* SiHI2 adsorbed on Si-terminated MnP-type RhSi(011) (axes b < a < c) precovered with 10.1 F per nm², 1.58 nm² cell: rev-vdW-DF2 (remark: the surface itself rearranges; the layer rearranges into a lower form than its reference; the layer has a lower arrangement that the search missed; may include a further rebuilding of the surface) shortest bond from adsorbate Si to surface Rh 2.31 Å, shortest bond from adsorbate H to surface Rh 1.64 Å, shortest bond from adsorbate I to surface Rh 2.73 Å, longest I-Si bond length within the adsorbate 2.70 Å, Si-H bond length within the adsorbate 1.76 Å